DFT results

We ran the RPA on formation and cohesion (on r2SCAN's orbitals) on NiP4 (P21/c, #14) and found that its cohesive energy by the RPA is 3.72 eV per atom and its formation energy by the RPA is -0.20 eV per atom. When SiPN3 (Pmn21, #31) is calculated with r2SCAN+rVV10, the volume is 11.1 Å³/atom. We ran r2SCAN on Y-124 (Cu4YBa2O8) and found that its shear modulus is 51 GPa and its Young's modulus is 133 GPa. When Hf3ZrN (C2/m) is calculated with r2SCAN, the shear modulus is 79 GPa and the Young's modulus is 198 GPa.